Al5Zn2Sc4 (#10) was studied in r2SCAN meta-GGA, where its unscreened plasma energy of free electrons equals 3.79 eV, its least unscreened plasma energy over polarisations equals 3.33 eV, its lowest plasmon equals 14.54 eV, its plasmonic quality −ε1/ε2 at 633 nm equals 0.08, its sunlight absorbed by an opaque piece equals 40 % and its daylight through a 10 nm film equals 27 %.
ZnMo2Hf3 (#65) was studied in r2SCAN meta-GGA, where its unscreened plasma energy of free electrons equals 4.86 eV, its least unscreened plasma energy over polarisations equals 4.15 eV, its lowest plasmon equals 19.67 eV, its plasmonic quality −ε1/ε2 at 633 nm equals 0.00, its sunlight absorbed by an opaque piece equals 40 % and its daylight through a 10 nm film equals 29 %.
Hf3AuN2 (#194) was studied in r2SCAN meta-GGA, where its unscreened plasma energy of free electrons equals 4.11 eV, its least unscreened plasma energy over polarisations equals 3.72 eV, its lowest plasmon equals 15.01 eV, its plasmonic quality −ε1/ε2 at 633 nm equals 0.49, its sunlight absorbed by an opaque piece equals 38 % and its daylight through a 10 nm film equals 30 %.
Within r2SCAN meta-GGA, Sn7Y3 (#65) is found to have a unscreened plasma energy of free electrons of 4.08 eV, a least unscreened plasma energy over polarisations of 3.15 eV, a lowest plasmon of 13.93 eV, a plasmonic quality −ε1/ε2 at 633 nm of 0.34, a sunlight absorbed by an opaque piece of 32 % and a daylight through a 10 nm film of 18 %.
MgYGe (#139) was studied in r2SCAN meta-GGA, where its unscreened plasma energy of free electrons equals 3.05 eV, its least unscreened plasma energy over polarisations equals 2.10 eV, its lowest plasmon equals 14.56 eV, its sunlight absorbed by an opaque piece equals 53 %, its daylight through a 10 nm film equals 31 % and its width of hyperbolic range equals 0.00 eV.
ZrRhIrCu (Pmmm) was studied in r2SCAN meta-GGA, where its unscreened plasma energy of free electrons equals 4.45 eV, its least unscreened plasma energy over polarisations equals 3.57 eV, its lowest plasmon equals 13.33 eV, its sunlight absorbed by an opaque piece equals 42 %, its daylight through a 10 nm film equals 12 % and its width of hyperbolic range equals 0.00 eV.
In21Pd10Sm4 (#12) was studied in r2SCAN meta-GGA, where its unscreened plasma energy of free electrons equals 3.46 eV, its least unscreened plasma energy over polarisations equals 1.97 eV, its lowest plasmon equals 12.17 eV, its plasmonic quality −ε1/ε2 at 633 nm equals 0.16, its sunlight absorbed by an opaque piece equals 37 % and its daylight through a 10 nm film equals 19 %.
Within r2SCAN meta-GGA, ScHfNi2Al4 (Amm2) is found to have a unscreened plasma energy of free electrons of 3.41 eV, a least unscreened plasma energy over polarisations of 1.80 eV, a lowest plasmon of 16.04 eV, a plasmonic quality −ε1/ε2 at 633 nm of 0.07, a sunlight absorbed by an opaque piece of 44 % and a daylight through a 10 nm film of 23 %.
Within r2SCAN meta-GGA, Ga3IrSr (#107) is found to have a unscreened plasma energy of free electrons of 5.27 eV, a least unscreened plasma energy over polarisations of 4.40 eV, a lowest plasmon of 13.62 eV, a plasmonic quality −ε1/ε2 at 633 nm of 0.95, a sunlight absorbed by an opaque piece of 32 % and a daylight through a 10 nm film of 34 %.
Within r2SCAN meta-GGA, AuPdCaGe2 (#119) is found to have a unscreened plasma energy of free electrons of 5.55 eV, a least unscreened plasma energy over polarisations of 5.15 eV, a lowest plasmon of 13.89 eV, a plasmonic quality −ε1/ε2 at 633 nm of 0.25, a sunlight absorbed by an opaque piece of 41 % and a daylight through a 10 nm film of 45 %.
Within r2SCAN meta-GGA, Ga2PtPdSr (#129) is found to have a unscreened plasma energy of free electrons of 4.91 eV, a least unscreened plasma energy over polarisations of 3.48 eV, a lowest plasmon of 12.09 eV, a plasmonic quality −ε1/ε2 at 633 nm of 1.2, a sunlight absorbed by an opaque piece of 29 % and a daylight through a 10 nm film of 38 %.
RuMnTa6 (#139) was studied in r2SCAN meta-GGA, where its unscreened plasma energy of free electrons equals 5.65 eV, its least unscreened plasma energy over polarisations equals 4.14 eV, its lowest plasmon equals 22.11 eV, its plasmonic quality −ε1/ε2 at 633 nm equals 0.00, its sunlight absorbed by an opaque piece equals 38 % and its daylight through a 10 nm film equals 19 %.